First-principles data

YSc₃InN₅(010) (Imm2, No. 44), 4.6-Å-thick slab / DFT-r2SCAN / theoretical direct band gap 1.504 eV